First-principles data

| compound | symmetry | theory | energy above the convex hull [meV/atom] | crystal density [g/cm³] |
|---|---|---|---|---|
| NiRh2O4 | I41md | r2SCAN+U | 50 | 7.08 |